DFT results

DFT-r2SCAN gives CsMgAs in P4/nmm, #129 a unit-cell parameter a of 4.635 Å, a lattice parameter c of 8.688 Å, a density of 4.131 g/cm^3 and an average nearest-neighbor distance ⟨d$_{NN}$⟩ of 3.040 Å.